First-principles data

Formula, Space group, Functional, Result
SrCa2I6 (strontium calcium iodide), C2/m, r2SCAN+rVV10, hole effective mass at 19° from [10−1] 0.48 m_0; b-axis hole effective mass 1.9 m_0; hole effective mass at 22° from [101] 2.0 m_0
SnSi2O6, C2/c, r2SCAN meta-GGA, E(VB) − E(VB−1) 0.00 eV